formula	space group	system	method	remark	result
Ta2C	P-3m1, No. 164	diffusion of interstitial Au	r2SCAN	-	Bader charge of Au (at the transition state) -1.72 e; magnetic moment of Au (at the transition state) 0 μB; relaxation volume (at the transition state) 26.1 Å³; shortest Au-Ta distance (at the transition state) 2.39 Å
TiB2	P6/mmm, No. 191	diffusion of interstitial Au	r2SCAN	-	Bader charge of Au (in the lowest state) -1.43 e; magnetic moment of Au (in the lowest state) 0 μB; relaxation volume (in the lowest state) 27.5 Å³; shortest Au-B distance (in the lowest state) 2.01 Å; shortest Au-Ti distance (in the lowest state) 2.51 Å
clean Au(111)	-	surface Au atom (bonded to 9 Au, and to Si of the adsorbate; 0.1 Å above the adsorbate-free surface's top heavy atom) beside the adsorbed product of the step SiH2Cl2 → SiH2Cl* + Cl*, coverage 0.86 per nm²	r²SCAN on r²SCAN+rVV10 geometries	the real surface's full reconstruction is left out; the product may have lower forms	Bader charge of Au (ground state) -0.47 e; Bader charge of Au (with the core hole, counting its charge) -0.07 e
NbC	Fm-3m	Au on C's site	r2SCAN	-	Bader charge of Au -0.99 e; magnetic moment of Au 0 μB; relaxation volume 15.9 Å³; shortest Au-Nb distance 2.52 Å; shortest Au-C distance 3.18 Å
MoC	P-6m2, No. 187	vacancy-mediated migration of Au, on C's site, paired with a vacancy of C	r2SCAN	-	Bader charge of Au (in the lowest state) -0.64 e; magnetic moment of Au (in the lowest state) 0 μB; relaxation volume (in the lowest state) 14.3 Å³; shortest Au-Mo distance (in the lowest state) 2.42 Å; shortest Au-C distance (in the lowest state) 2.43 Å